DFT results

compound	theory	remark	D(0 K) [eV]
the gas-phase dissociation Ge(O)H⁻ → GeH + O⁻	ωB97M-V//ωB97X-D3(BJ)	not checked against measurements	5.15
the gas-phase dissociation S(OH)⁺ → S⁺ + OH	ωB97M-V//ωB97X-D3(BJ)	not checked against measurements	4.33
the gas-phase dissociation CF2Br2⁻ → CFBr2 + F⁻	ωB97M-V//ωB97X-D3(BJ)	not checked against measurements	2.71
gas-phase reaction HfFCl3⁻ → HfCl3⁻ + F	ωB97M-V//ωB97X-D3(BJ)	not checked against measurements	6.53
gas-phase dissociation Ti(NHMe)(OMe)3⁺ → Ti(OMe)3⁺ + NHMe	ωB97M-V//ωB97X-D3(BJ)	not checked against measurements	2.32
gas-phase reaction MoCl5(OH)⁻ → MoCl4(OH)⁻ + Cl	ωB97M-V//ωB97X-D3(BJ)	not checked against measurements; far from the other functionals	1.75
gas-phase dissociation AlCl(NMe2)2⁺ → Al(NMe2)2 + Cl⁺	ωB97M-V//ωB97X-D3(BJ)	not checked against measurements	10.43
elimination of a neutral In atom from gaseous In(SiH3)⁻ to form SiH3⁻	ωB97M-V//ωB97X-D3(BJ)	not checked against measurements	1.33